* Sr3Pd3Au (No. 12): DFT-r2SCAN 4d-projected electron count per Pd site in the occupied bands 9.7, DOS-weighted average of E − EF over occupied Pd 4d states -2.35 eV, 5d-projected electron count per Au site in the occupied bands 9.8, DOS-weighted average of E − EF over occupied Au 5d states -4.57 eV
* K2NaInF6 (Fm-3m): DFT-r2SCAN 2p-projected electron count per F site in the occupied bands 5.7, DOS-weighted average of E − E_VBM over occupied F 2p states -0.82 eV